When interstitial O in a stack of monoclinic HfO2(001) between TiN(111) electrodes (0.9 Å from the electrode's outer plane at interface 1, 6.3×10¹³ per cm²) is calculated with HSE06 (remark: one site in one model; only its sign was checked against measurements), the electron barrier shift (positive for an increase in effective work function) is 0.04 eV.